First-principles data

compound & symmetry & case & functional & remark & result \\
\hline
BaLaCu$_2$Bi$_2$ & P-3m1 & - & SevenNet-0 (machine-learned potential) & without LO-TO splitting & highest Γ-point phonon frequency 133 cm⁻¹ \\
WRu & Pmma & - & HSE & - & wavenumber of the lowest-lying optical phonon at the Brillouin zone centre (negative if imaginary) -59.63 cm⁻¹ \\
ordered Hf$_{0.5}$Zr$_{0.5}$Zn & P4mm & - & HSE & - & calculated E$_g$ 0.00 eV \\
ScV$_2$N$_2$ & Immm & - & GGA-PBEsol & - & electrical resistivity at 300 K 21.0 μΩ cm \\
CsHI$_2$ & I4/mcm & - & r²SCAN & - & hole effective mass (harmonic mean over directions) 0.971 mₑ \\
LaAl$_3$ & Pm-3m & - & r²SCAN & - & electrical resistivity at 300 K 19.0 μΩ cm \\
Ba$_2$HgO$_2$Cl$_2$ & C2/m & - & M05 & - & calculated minimum vertical band gap 6.653 eV \\
Sc$_3$Pt$_2$Ga & P4/mmm & - & HSE & - & atomic volume 18.1 Å³/atom \\
Mg$_2$CuAl & Amm2 & - & GGA-PBEsol & - & wavenumber of the lowest-lying optical phonon at the Brillouin zone centre (negative if imaginary) 111.4 cm⁻¹ \\
Ca$_2$TiO$_4$ & Pbam & - & SevenNet-0 (machine-learned potential) & without LO-TO splitting & highest Γ-point phonon frequency 656 cm⁻¹ \\
YInSc2Te2 & P4mm & -0.8% biaxial strain in the (001) plane & r²SCAN & without LO-TO splitting & highest Γ-point phonon frequency 265 cm⁻¹ \\
Mn$_2$CoGe & F-43m & uniaxial [001] strain of +1.5%, laterally clamped & r²SCAN & - & N(E) within ~0.2 eV of E$_F$ 0.358 states/eV per atom; mean Fermi velocity ⟨v$_F$⟩ 4.951 10⁵ m/s; spin polarization ratio near the Fermi energy 4.25 %; maximum local spin moment 3.874 μ_B; strain energy E$_s$ 0.968 meV/atom; uniaxial normal stress (compression negative) 1.967 GPa \\
IrIn$_6$ & P4/mmm & +1.5% (110) biaxial strain & HISS & - & atomic volume 24.0 Å³/atom \\
ZrVSn & P4/nmm & - & r²SCAN & without LO-TO splitting & highest Γ-point phonon frequency 294 cm⁻¹ \\
BTe & P-3m1 & - & PET-MAD-S 1.6+D3(BJ) (machine-learned potential) & - & wavenumber of the lowest-lying optical phonon at the Brillouin zone centre (negative if imaginary) 92.37 cm⁻¹ \\
PdNi$_2$Ge$_4$ & R-3m & - & MACE-MPA-0 (machine-learned potential) & - & bulk elastic modulus 116 GPa \\